DFT results

Hf4N (Cmmm) / r²SCAN-L / electronic DOS in a window of about ±0.4 eV centered on the Fermi energy: 0.563 states/eV per atom
MgV2O6 (C2/c) / DFT-r2SCAN / theoretical largest E_g near the Fermi energy: 3.243 eV / theoretical E_gap (HOMO-LUMO): 3.243 eV
ZrNbSn2Se8 (Pm, no. 6) / HSE06+D3(BJ) / electronic DOS in a window of about ±0.4 eV centered on the Fermi energy: 0.166 states/eV per atom
YRh4Ga2Al (R-3m, no. 166), neutral Rh on the Ga site, 32-atom cell, μ_i = μ_i(pure element) / DFT-r2SCAN / formation energy E_f: 1.71 eV
TaRuSi (P21/m, no. 11), (010)-oriented surface, film thickness 5.6 Å / DFT-r2SCAN / surface energy per unit area: 2.93 J/m^2
rock-salt tin arsenide / PET-OMat-S (machine-learned potential) / enthalpy of formation: -0.05 eV per atom
Mg3AgCu2 (P4/mmm, no. 123), (110)-oriented surface, film thickness 6.6 Å / DFT (LDA) (remark: doubtful: it includes the strain energy of another functional's geometry) / surface energy per unit area: 1.14 J/m^2
WRh4Pt4 (I4/mmm), (110) surface, 11.5 Å film / rMS-RPBEl / electronic DOS in a window of about ±0.2 eV centered on the Fermi energy: 0.975 states/eV per atom
HfZrTiTe6 (P3m1, no. 156) / HSE06+D3(BJ) / electronic DOS in a window of about ±0.4 eV centered on the Fermi energy: 0.242 states/eV per atom
TaV2MoO6 (P1, no. 1), F on the O site (site 2 of 2), sublattice concentration 1/18 / vdW-DF-C09 (remark: doubtful) / M_tot per cell: 8.028 μ_B / highest spin magnetic moment among all atomic sites: 2.084 μ_B
ordered Sn0.25Ge0.75Te (Pm, no. 6), Al on the Ge site (site 2 of 3), sublattice concentration 1/12 / rVV10 / substitution energy E_sub: 0.11 eV
Ba3Mg2Al7 (R-3m, no. 166), Hg on the Al site (6-fold site), sublattice concentration 1/28 / DFT-r2SCAN (remark: doubtful) / substitution energy E_sub: -0.20 eV